First-principles data

compound; system; method; remark; result
La2O3(0001) (hexagonal, hydroxylated, 10.0 OH/nm²); "O atom (in C2H3O2; bonded to C, and to 2 La of the surface; accepting an H bond from O) of the adsorbed product of the step OH* + AcOH → OAc* + H2O, coverage 0.83 per nm²"; r²SCAN ΔSCF on r²SCAN+rVV10 geometries; "not checked against measurements; one of several forms of this termination; the surface is metastable, as it has a lower form; the product may have lower forms; a little less sure, as it converged slowly"; "ΔBE(O 1s) vs. O bonded to C in AcOH(g) -2.55 eV; O 1s core-level shift minus its initial-state part, relative to O bonded to C in gas-phase AcOH -1.91 eV"
bare Ta(110); O atom (bonded to C, and to 2 Ta of the surface) of intact adsorbed hexafluoroacetylacetone (enol), coverage 0.81 per nm²; r²SCAN ΔSCF on r²SCAN+rVV10 geometries; not checked against measurements; "core-level O 1s binding-energy shift (relative to O bonded to C in gaseous Hhfac, after adding the adsorbate-free surface's work function) -2.11 eV; initial-state part of the O 1s shift (relative to O bonded to C in gaseous Hhfac, after adding the adsorbate-free surface's work function) 0.85 eV; final-state (screening) part of the O 1s shift (relative to O bonded to C in gaseous Hhfac, after adding the adsorbate-free surface's work function) -2.96 eV"